DFT results

Within PBE0-D3(BJ)/SMD//B3LYP-D4, SiGe cluster model SiH(GeH3)2-H undergoing Si-H oxidation by H2O2 in water (3 additional explicit water molecules, 1 M etchant, stepwise oxidation) (remark: this method missed its lab check; in ωB97M-V/SMD it lies below a neighboring minimum, so is no barrier from that side) is found to have a free energy of activation from the separated reactants to the first transition state at 25 °C (Si–O bond formation with 2 hydrogen transfers) of 94.4 kJ/mol.